Simulation summary

R-3m NiCl2(0001) on Pm-3m BaSnO3(100) by r²SCAN+rVV10 with HSE06 band edges → valence offset (film less substrate) -1.61 eV, conduction offset (film less substrate) 0.0433 eV
P4/nmm SmSF(001) on Fd-3m Ge(100) by r²SCAN+rVV10 with HSE06 band edges (remark: 4f levels left out) → valence offset (film less substrate) -2.62 eV, conduction offset (film less substrate) -1.26 eV
CsCl (110)/rhombohedral Al$_{2}$O$_{3}$ (0001) heterointerface by r²SCAN+rVV10 with HSE06 band edges → valence offset (film less substrate) 0.312 eV, conduction offset (film less substrate) -1.30 eV
P4/mbm Hf3Ge2(100) on Pnma GeS(100), fit 3 by r²SCAN+rVV10 with HSE06 band edges (remark: this method failed a lab check: a barrier's change between two metals on one substrate) → electron barrier 0.643 eV, hole barrier 1.05 eV
SiGe (Ge content 28.125%)/SiGe (Ge content 3.125%), pseudomorphic on Si(001) by HSE06 + SOC → electron barrier from the first layer into the second -0.0810 eV, hole barrier from the first layer into the second 0.263 eV, calculated first layer's gap 0.915 eV, calculated second layer's gap 1.10 eV
VRh2 (space group Cmcm) by r2SCAN → density 10.47 g/cm³, energy above competing phases 72 meV/atom, cohesive energy 5.54 eV/atom, states at Fermi level 0.66 per eV per atom
Pm-3m RuAl(111) on P-6m2 GaSe(0001) by r²SCAN+rVV10 → shortest distance across 2.55 Å, interface dipole 0.429 eV
K$_{2}$Pt (110)/Ca$_{2}$Ta$_{2}$O$_{7}$ (110) by r²SCAN+rVV10 → work of separation 0.735 J/m², shortest distance across 2.51 Å, interface dipole -0.457 eV
Fm-3m Au(111) on I4/mmm Dy2O2Te(103) by r²SCAN+rVV10 → shortest distance across 2.39 Å, interface dipole 1.42 eV
Au solute in Al at 750 K by r2SCAN → free energy of segregation to grain boundaries -0.472 eV, segregation energy at the deepest site -0.527 eV, volume added per dissolved atom 0.616 Å³
Fm-3m Au(111) on P63/mmc GaS(0001) by r²SCAN+rVV10 (remark: this method failed a lab check: work of separation) → work of separation 0.481 J/m²
NiSi (001) on InGaP$_{2}$ (100) [zincblende (110)] by r²SCAN+rVV10 with HSE06 band edges (remark: this method failed a lab check: a barrier's change between two metals on one substrate) → electron barrier 1.10 eV, hole barrier 0.682 eV
P-4m2 InGaP2(100) [zincblende (110)] on I-42d ZnSiAs2(110) by r²SCAN+rVV10 with HSE06 band edges → valence offset (film less substrate) -0.231 eV, conduction offset (film less substrate) -0.144 eV
F-43m TbNiSb(110) on Fm-3m AgCl(110), fit 2 by r²SCAN+rVV10 → work of separation 1.83 J/m², shortest distance across 2.29 Å, interface dipole -2.02 eV
RuO$_{2}$ deposited on Ge (111) by r2SCAN → interface energy -1.79 J/m²
Hf$_{3}$AlC$_{2}$ MAX phase by r2SCAN → volume 15.2 Å³/atom
Cu$_{2}$GeTe$_{3}$ (010)/La$_{2}$Pd$_{2}$O$_{5}$ (100) by r²SCAN+rVV10 → shortest distance across 1.93 Å, interface dipole 0.951 eV
TiRu (110) on AlInAs$_{2}$ (100) [zincblende (110)] by r²SCAN+rVV10 with HSE06 band edges (remark: this method failed a lab check: a barrier's change between two metals on one substrate) → electron barrier 0.264 eV, hole barrier 1.13 eV
Nb$_{3}$Ge (100) on Sr$_{2}$Sn (100) by r²SCAN+rVV10 with HSE06 band edges (remark: this method failed a lab check: a barrier's change between two metals on one substrate) → electron barrier -0.109 eV, hole barrier 0.636 eV
KMgF$_{3}$ (100)/InGaAs$_{2}$ (100) [zincblende (110)] by r²SCAN+rVV10 → work of separation 0.376 J/m², shortest distance across 2.42 Å, interface dipole -0.265 eV
BiClTe/Bi$_{2}$Te$_{3}$ vdW heterojunction by r²SCAN+rVV10 with HSE06 band edges → electron barrier from the lower sheet into the upper 0.573 eV
Y$_{2}$C (10-14) on BiOF (001) by r²SCAN+rVV10 with HSE06 band edges (remark: this method failed a lab check: a barrier's change between two metals on one substrate) → electron barrier -0.245 eV, hole barrier 4.45 eV
Si (110)/AgInO$_{2}$ (01-12) by r²SCAN+rVV10 → work of separation 2.39 J/m², shortest distance across 1.62 Å, interface dipole 0.780 eV
PrRh2Si2(105) slab (space group I4/mmm, #139) by r2SCAN → work function 3.70 eV